Simulation summary

DD-PBE0 on HSE06 geometries gives a Li atom occupying a Ga lattice site next to a Ca atom occupying a Ga lattice site in monoclinic gallium sesquioxide (charge 0, spin 1/2, on the Ga site with 4 O at a mean 1.84 Å and the Ga site with 6 O at a mean 2.00 Å, about C1 symmetry, nucleus: Ca with 6 O at 2.15 to 2.44 Å, part of the defect, 2.43 Å from the atom with the most spin) a CQ(⁴³Ca) of -5.47 MHz and a net spin within the atom's Voronoi cell of 0.001 electrons.

PBEsol on HSE06 geometries gives Ca on Ga's site next to Fe on Ga's site in wurtzite GaN in P63mc (charge +1, spin 5/2, about Cs symmetry, nucleus: Ca with 4 N at 2.20 to 2.31 Å, part of the defect, 3.2 Å from the atom with the most spin) (remark: the ground state is unsure; not a gapped ground state in this method) a CQ(⁴³Ca) of -1.99 MHz and a net spin within the atom's Voronoi cell of 0.035 electrons.

r2SCAN on HSE06 geometries predicts that a Ca atom occupying an Al lattice site next to a B atom occupying an Al lattice site in wurtzite aluminium nitride in P63mc (charge +1, spin 1, about C1 symmetry, nucleus: Ca with 5 N at 2.18 to 2.92 Å, part of the defect, 2.92 Å from the atom with the most spin) has a CQ(⁴³Ca) of -3.79 MHz and a net spin within the atom's Voronoi cell of 0.046 electrons.